cubic Y2O3 (Ia-3), titanium-on-yttrium substitution, charge +2, spin 1/2, on the Y site with 6 O at a mean 2.28 Å, about C1 symmetry, nucleus: O with 1 Ti at 1.94 Å and 3 Y at 2.41 to 2.51 Å, 2.98 Å from the atom with the most spin by HSE06 -> isotropic hyperfine parameter a for ¹⁷O -4.42 MHz, anisotropic ¹⁷O hyperfine coupling constant b (A∥ = a + 2b) -5.26 MHz, quadrupolar coupling constant χ of oxygen-17 2.08 MHz, quadrupole asymmetry parameter 0.71, spin density integrated over the atom's Voronoi cell 0.029 electrons, PAW-sphere s spin population of the atom 0.001 electrons